{"compound": "monoclinic SrSnHgO2Br2", "space_group": "Cm, No. 8", "method": "HSE06", "calculated band gap [eV]": 3.11}
{"compound": "monoclinic barium trisulfide", "space_group": "C2/m, No. 12", "method": "r²SCAN", "E_f [eV/atom]": -1.08}